According to DFT (r2SCAN), an O atom (of a hydroxyl; neighbours Ga at 1.81 Å (which has 4 O), Zn at 1.98 Å (4 O); H at 0.966 Å; 0.97 Å from the defect) at interstitial H (charge +1; as a hydroxyl; nearest metals Ga at 2.4 Å, Zn at 2.6 Å, Ga at 3.2 Å, In at 3.2 Å and Ga at 3.4 Å) in amorphous InGaZnO4 of low density (4.75 g/cm³) (remark: not checked against measurements; a learned potential made the glass; includes a lasting rearrangement of the glass; without the cell's charged background, about 0.2 eV higher per unit of positive charge; with the core hole its sign may differ) has an initial-state ΔBE(O 1s) vs. the O mean in the defect-free film of 0.60 eV and an initial-state contribution to the O 1s binding energy shift, referenced to the same atom with no defect present of 1.44 eV.